Simulation summary

1. antipolar orthorhombic (Pbca) ZrO2 with La on 6.25% of the cation sites and Ta on 6.25% of the cation sites, clamped to the polar phase's (001) plane at +2% biaxial strain, in its own lowest orientation, one quasi-random Zr28La2Ta2O64 cell: r²SCAN+rVV10 mean Bader charge on La atoms 2.16 e, mean Bader charge on Zr atoms 2.69 e, mean Bader charge on Ta atoms 3.03 e, mean Bader charge on O atoms -1.34 e
2. vacancy-compensated La-doped Pca2₁ HfO2, La on 12.5% of cation sites and vacancies on 3.12% of O sites, epitaxial constraint: polar phase (111), biaxial strain 0%, orientation of lowest energy for this phase, 1 SQS, Hf28La4O62: r²SCAN+rVV10 mean Bader charge on La atoms 2.15 e, mean Bader charge on Hf atoms 2.72 e, mean Bader charge on O atoms -1.37 e